Simulation summary

Formula, Space group, Case, Theory, Remark, Result
TaN, P-62m, "dissolved Re, rich limits set by the pure elements or spontaneous vacancies, ignoring other compounds", PBEsol on r2SCAN geometries, the same calculation in r2SCAN missed its lab check; may not be converged with the cell's size; this route is in doubt, "activation energy for Ta-vacancy-mediated diffusion at equilibrium under Ta-rich conditions, referenced to the most stable site 6.22 eV; equilibrium E_a for Ta-vacancy-assisted diffusion from the ground-state site, N-rich 3.53 eV"
tantalum carbide, "Fm-3m, cubic", "Sc impurity, chemical potentials bounded by the elemental phases or spontaneous vacancy formation, competing compounds not considered", RPBE on r2SCAN geometries, the same calculation in r2SCAN missed its lab check; this route is in doubt, "activation energy for Ta-vacancy-mediated diffusion at equilibrium under Ta-rich conditions, referenced to the most stable site 8.01 eV; equilibrium E_a for Ta-vacancy-assisted diffusion from the ground-state site, C-rich 7.59 eV"